Computed values

Compound & Case & Functional & Remark & Co 2p3/2 core-level binding energy relative to E_F (calibrated against one experimental peak) [eV] \\
\hline
clean CoSi2(111) surface with Si–Co–Si trilayer termination & surface Co atom (bonded to 7 Si, and to C of the adsorbate; 0.5 Å below the adsorbate-free surface's top heavy atom) beside intact adsorbed CH2, coverage 0.91 per nm² & RPBE ΔSCF on r2SCAN+rVV10 geometries & its lab check passed, but had no case like this; its calibration, in a metal, may not carry over & 778.43 \\
adsorbate-free Co(0001) & surface Co atom (bonded to 9 Co, and to Mg of the adsorbate; level with the adsorbate-free surface's top heavy atom; one of 3 alike) beside reacted MgCp2 (split into C5H5Mg (on Co) and C5H5 (on Co)), coverage 1.19 per nm² & PBEsol ΔSCF on r2SCAN+rVV10 geometries & its lab check passed, but had no case like this; its calibration, in a metal, may not carry over; other products may be lower; about the mean of a spin-split line & 778.22 \\
adsorbate-free Mo(110) & Co atom (bonded to 7 C, and to 4 Mo of the surface) of intact adsorbed CoCp2, coverage 0.89 per nm² & RPBE ΔSCF on r2SCAN+rVV10 geometries & its lab check passed, but had no case like this; partly dissociated, with a bond stretched by over 18%; its calibration, in a metal, may not carry over; less sure for a transition metal in a compound & 778.56 \\
bare Rh(111) & Co atom (bonded to 5 C; one of 2 alike) of intact adsorbed dicobalt hexacarbonyl tert-butylacetylene, coverage 1.01 per nm² & r2SCAN ΔSCF on r2SCAN+rVV10 geometries & its lab check passed, but had no case like this; its calibration, in a metal, may not carry over; at best metastable, as a reacted form is lower; less sure for a transition metal in a compound & 779.52 \\